Crystal; Case; Theory; Remark; Dissociation energy at 0 K [eV]
the gas-phase dissociation (CF3CO)2O → CF3CO2 + CF3CO; parent molecule: trifluoroacetic anhydride; ωB97M-V//ωB97X-D3(BJ); not checked against measurements; 3.93
gas-phase dissociation MoCp(CO)(NO) → MoCp(NO) + CO; -; r2SCAN-D4//ωB97X-D3(BJ); "not checked against measurements; the double hybrid and the other functionals disagree; a ground state's spin is unsure"; 2.34
gas-phase dissociation PO(OMe)2 → PO(OMe) + OCH3; -; B2GP-PLYP-D3(BJ)//ωB97X-D3(BJ); not checked against measurements; 1.87
unimolecular gas-phase decomposition of Co(SiH₃)(CO) to Co(SiH₃) + CO; -; B2GP-PLYP-D3(BJ)//ωB97X-D3(BJ); not checked against measurements; 1.40